Simulation summary

With PBEsol, we obtain for the alpha-Ga₂O₃ (0001) surface (4.5 Å thin film) a calculated band gap of 2.42 eV. In the lab, bulk Ga2O3 (α, corundum, R-3c) shows a band gap of 5.1 eV. Calculations on Cᵢ[0] in zirconium tungsten carbide (Zr₂W₂C₃) [R3m] (pure-element reservoirs, 28-atom supercell) with r2SCAN+SOC (remark: doubtful: it includes the strain energy of another functional's geometry) yield a formation energy E_f of 0.32 eV.